Computed values

Within HSE06 hybrid DFT, a neutral Rb monovacancy (V_Rb) (8-fold site) in AgAsRb₂S₄ [P-1] (supercell of 32 atoms) is found to have a computed maximum gap around the Fermi energy of 2.599 eV and a computed ε(lowest unoccupied) − ε(highest occupied) of 0.000 eV.

CdHgTe2 [P21/c] was studied in evGW0@r²SCAN, where its computed maximum gap around the Fermi energy equals 1.448 eV and its computed ε(lowest unoccupied) − ε(highest occupied) equals 1.448 eV.